Q: What does vdW-DF-cx give for the (10-10) surface plane of Sn6Cu2Au3Co (space group No. 164) (7.2 Å slab) (remark: doubtful: it includes the strain energy of another functional's geometry)?
A: The surface energy is 1.1 J m-2.

Q: What does DFT-PBE give for the (1 0 0) surface plane of rutile-type IrO2 (6.8 Å slab)?
A: The surface energy is 1.9 J m-2.